DFT-PBEsol run on CuPt [P-6m2] finished: lowest zone-centre optic mode frequency (negative when imaginary) = 98.51 cm^-1, ab-plane electron-phonon resistivity at 300 K = 3.517 μΩ·cm, 300 K lattice-scattering resistivity along c = 7.162 μΩ·cm, λ_e-ph = 0.178, mean free path of electrons at 300 K = 19.88 nm
DFT-PBEsol run on δ-Al3Ni2, at 6 GPa finished: (ρλ)_c = 18.17 10⁻¹⁶ Ω m²
MACE-MPA-0 (machine-learned potential) run on c-BN, -0.5% biaxial strain in the (001) plane finished: E_strain = 0.693 meV atom⁻¹, ⟨σ_∥⟩ (tension positive) = -3.777 GPa
PBE0@PBE run on CsSnAs [P63mc, no. 186] (remark: doubtful: the step to a band edge, which was taken from another method's bands, may not hold here) finished: calculated bandgap = 0.74 eV